Simulation summary

Q: What does HSE06 on r2SCAN geometries give for a Zn atom (bonded to 4 O and 1 H; to 4 O without the defect; 1.76 Å from the defect) at interstitial H (charge -1; as H on metal; nearest metals Zn at 1.7 Å, Zn at 1.8 Å, Zn at 1.9 Å, In at 3.3 Å and In at 3.3 Å) in amorphous In-Ga-Zn-O (In:Ga:Zn = 5:1:3) (remark: such values missed their lab check; a learned potential made the glass; usually not the lowest form at this charge)?
A: The ⁶⁷Zn quadrupole coupling constant (C_Q) is 13.6 MHz.

Q: What does harmonic transition-state theory on optB88-vdW//rev-vdW-DF2 give for the surface reaction Al(CH3)3* + RuCl4* ⟶ Al(CH3)3Cl* + RuCl3* on the Al-terminated RuAl(100) slab (remark: the same calculation in rev-vdW-DF2 missed its lab check on barriers; an adsorbate has partly split; a bond is so stretched that an adsorbate may be little more than its pieces; close to its periodic image, so may depend on the cell's size; further bonds break past the saddle)?
A: The log10(k_rev/s⁻¹) at 300 °C, per site at unit coverages is 4.6.

Task: estimate the r2SCAN+rVV10 result for the reaction Si-O + H2 → Si-H + H-O of one molecule with one Si-O bond in amorphous Si2N2O network (at one 1.6 Å bond picked as typical, with the attacked Si bonded to 3 O and 1 N, and the leaving O to 2 Si at an angle of 145° to the bond) (remark: barely checked against measurements; a learned potential made the glass; other bonds change too; probably about 0.2 eV too low, to judge by coupled cluster on molecules; the attacked bond doesn't fully break).
Answer: saddle-point energy (isolated molecule + pristine glass taken as zero) 2.92 eV and energy barrier relative to the most stable pre-reaction complex at the bond 3.00 eV

Q: What does r²SCAN give for a suspended (110)-oriented film, 0.99 nm in thickness, of Al2Cu [I4/mcm, #140] (9 atomic layers, both faces Al-terminated and cut 1.35 Å above the next Al layer, with 4.9 N atoms/nm² adsorbed in an ordered layer on the top face, 300 K, current along [1-1-1]) (remark: not checked against measurements)?
A: The conductance per unit width in the ballistic limit is 6.89 G₀/nm, the ballistic conductance per unit cross-sectional area is 0.540 ×10¹⁵ S/m², the ballistic G/A as a fraction of the bulk value is 0.565, the relative conductivity σ/σ_bulk (constant-τ approximation, same τ for both) is 0.327 and the ballistic conductance relative to the clean film along the same crystal direction is 0.577.

Task: estimate the HSE06 ΔSCF on r2SCAN+rVV10 geometries result for a surface O atom (bonded to H and Al, and to Ti of the adsorbate; 0.7 Å below the adsorbate-free surface's top heavy atom) beside intact adsorbed TiI4 on a-Al2O3 with OH coverage of 7.2 nm⁻² (coverage 0.90 per nm²) (remark: its lab check passed, but had no case like this; one small patch, and a learned potential made the glass; the surface is metastable, as it has a lower form; partly dissociated, with a bond stretched by over 18%; a bond of the surface opens).
Answer: O 1s binding energy (referenced to the vacuum level of the adsorbate-free surface, calibrated to one measured line) 536.67 eV and ΔBE(O 1s) vs. the substrate peak 0.68 eV

Task: estimate the HSE06 result for La on Hf's site in HfZrO4 [Pc] (an ordered alloy, in its lowest form at each charge) (remark: not checked against measurements).
Answer: V_rel (q = -1, EF = VBM) 14.5 Å3, relaxation volume of the defect with charge -1, electron chemical potential at the CBM 12.7 Å3, gradient of formation energy against tensile biaxial strain, (001) plane, charge -1, p-type limit (EF at VBM) -261 meV/% and slope of defect formation energy vs. tensile strain, uniaxial stress along [100], charge -1, Fermi level at the valence band edge -55 meV/%

Task: estimate the r2SCAN ΔSCF on r2SCAN+rVV10 geometries result for a surface Hf atom (bonded to 7 O; 1.8 Å below the adsorbate-free surface's top heavy atom) beside intact adsorbed TaCl5 on surface-hydroxylated m-HfO2(-111) (2.3 OH_t and 2.3 OH_br per nm²) (coverage 0.76 per nm²) (remark: its lab check passed, but had no case like this; a bond of the surface opens; less sure for a transition metal in a compound).
Answer: ΔBE(Hf 4f7/2) vs. the substrate peak 0.18 eV, initial-state contribution to the substrate-referenced hafnium 4f7/2 binding-energy shift 0.10 eV and ΔBE_final(Hf 4f7/2) vs. substrate peak 0.08 eV

Q: What does optB88-vdW//rev-vdW-DF2 give for SiH2Br(ads) → SiHBr(ads) + H(ads) on Si-terminated tetragonal WSi2(112) (remark: not checked against measurements; the surface itself rearranges)?
A: The reaction energy with each species adsorbed separately is -0.34 eV.

Task: estimate the transition-state theory on HSE06-D3(BJ)//r2SCAN+rVV10 with a ωB97M-V cluster correction result for the etch step (*Ge)(*Si)SiF2 + HF(g) → (*Ge)SiF3 + *SiH (HF breaking the Si-Si back bond; once the site has reacted with 1 F2) on Si0.5Ge0.5(100)-(2×1), with one F on each dimer atom (at the Si that starts bonded to F at 1.59, F at 1.59, Si at 2.34 and Ge at 2.38 Å, whose 2.34 Å bond breaks, 1.22 nm² cell) (remark: r2SCAN+rVV10 missed its lab check on barriers; one random arrangement of the alloy).
Answer: log10 of the reaction rate per free site in s⁻¹ from the gas phase at 1 Torr and 25 °C -17.8, log10 of the reaction rate per free site in s⁻¹ from the gas phase at 1 Torr and 250 °C -9.2, log10 of the reaction rate per free site in s⁻¹ from the gas phase at 1 Torr and 600 °C -4.5, log10 of the forward rate constant (s⁻¹) at 25 °C, starting from the adsorbed reactant -14.2, log10 of the forward rate constant (s⁻¹) at 250 °C, starting from the adsorbed reactant -2.9 and log10 of the forward rate constant (s⁻¹) at 600 °C, starting from the adsorbed reactant 3.2

Task: estimate the PBE0-D3(BJ) result for gaseous La(iBu)Cl2.
Answer: electric dipole moment 4.77 D, HOMO level -6.56 eV, calculated HOMO/LUMO gap, ΔEH-L 4.63 eV, ZPE correction to the electronic energy 316.7 kJ mol⁻¹, standard entropy S° at 298 K 451 J/(mol K) and harmonic ν̃ of the most intense IR band 2558 1/cm

Task: estimate the RPBE on r2SCAN geometries result for W_Ir in a-Ir45Ta55 (mean over sites) (remark: not checked against measurements; a learned potential made the glass; only 2 sites gave a value).
Answer: substitution energy relative to bulk W and bulk Ir 1.29 eV

Q: What does r2SCAN+rVV10 on rescaled PBEsol geometries give for the step along [011] on the (100) surface of Ir [Fm-3m] (unreconstructed, one layer high, from the vicinal (5 -1 1) surface with terraces 6.8 Å wide) (remark: this method missed its lab check)?
A: The step energy per repeat unit along the edge is 206 meV and the formation energy per unit length of step edge is 75.7 meV/Å.